{"compound": "cadmium mercury zinc telluride CdHg2ZnTe4", "space_group": "P-42m, tetragonal", "system": "Zn_{Hg}^0, 32 atoms/cell", "method": "r²SCAN50", "calculated widest gap near the Fermi level [eV]": 3.258, "calculated gap between filled and empty levels [eV]": 3.258}